Simulation summary

| compound | symmetry | case | method | ²⁷Al quadrupolar coupling constant [MHz] | spin density integrated over the atom's Voronoi cell [electrons] |
|---|---|---|---|---|---|
| wurtzite aluminum nitride | - | B–Mg defect pair (B(Al)–Mg(Al)), charge +1, spin 1, about Cs symmetry, nucleus: Al with 4 N at 1.87 to 1.91 Å, 5.88 Å from the atom with the most spin, mean of 2 alike | PBEsol on HSE06 geometries | 4.44 | -0.001 |
| α-Al2O3 | R-3c | N on O's site next to Zr on Al's site, charge -1, spin 1/2, about C1 symmetry, nucleus: Al with 6 O at 1.84 to 2.00 Å, 3.47 Å from the atom with the most spin | PBEsol on HSE06 geometries | -6.61 | 0.005 |